SCAN+rVV10 run on Sr2Mn2O5 (Pbam), Pb substituting for Mn, 1 in 8 (remark: not the ground state; doubtful: it includes the strain energy of another functional's geometry) finished: ΔE_sub = 3.8 eV
r2SCAN meta-GGA run on Al3PtWNb (R3m) finished: calculated density = 10.13 g/cm³, average distance from each atom to its closest neighbor = 2.584 angstrom, average distance between W and its 16 nearest neighbours = 2.992 angstrom, average distance between Nb and its 16 nearest neighbours = 2.991 angstrom
N12 run on copper tungstate (CuWO4) (P2_1/c), (001) facet, 5.3 Å slab (remark: not the ground state) finished: net magnetization = 0.2 Bohr magnetons per atom
HSE06 hybrid DFT run on Pd6YCa (P-6m2), neutral calcium-on-yttrium antisite defect, calculated in a cell of 48 atoms finished: density of states within about 0.4 eV of the Fermi energy = 0.292 states/eV per atom